We ran r2SCAN+rVV10 on Sr7CuBi2 in Cmc21 and found that its modulus of elasticity in shear is 12 GPa and its elastic modulus (E) is 30 GPa.
We ran r²SCAN on LaTa6Mo2C8 in P-1 and found that its B_0 is 191 GPa.
When ordered Sn0.5Ge0.5F3 in R-3 is calculated with r²SCAN, the calculated smallest valence-to-conduction band separation at the same k-point is 4.12 eV.
We ran r2SCAN+rVV10 on BaAg2SiSe4 in Ama2 and found that its modulus of elasticity in shear is 18 GPa and its elastic modulus (E) is 48 GPa.
We ran r2SCAN+rVV10 on LiBiSe2 in R-3m and found that its modulus of elasticity in shear is 26 GPa and its elastic modulus (E) is 64 GPa.
We ran r2SCAN+rVV10 on RbCuSe in Pnma and found that its calculated smallest valence-to-conduction band separation at the same k-point is 0.34 eV.
We ran DD-RSH-CAM with spin-orbit coupling on Zn2SnSiP4 in I-4 and found that its calculated VBM–CBM gap is 2.0 eV.
We ran r²SCAN on the (041) surface of CuBeAlSiPN5 in C2221 (remark: may be polar) and found that its surface formation energy is 2.3 J/m².
When Mg4InPTe4 in Imm2 (carriers: holes) is calculated with HSE06 with spin-orbit coupling where it matters, at 300 K, the m*_DOS,h (HSE06) is 0.76 m₀.
When Ba5SrPb2Ti3SnO18 in P1 is calculated with r²SCAN, the density is 6.91 g/cm^3 and the E_coh is 5.60 eV/atom.
We ran r²SCAN on BaZr4Tc3Sb in Cmmm and found that its density is 6.93 g/cm^3, its energy relative to competing phases is 26 meV/atom, its E_coh is 5.70 eV/atom and its D(E_F) is 0.56 per eV per atom.
We ran r2SCAN+rVV10 on K2NiC2 in P-3m1 and found that its E_f is 0.1 eV/atom.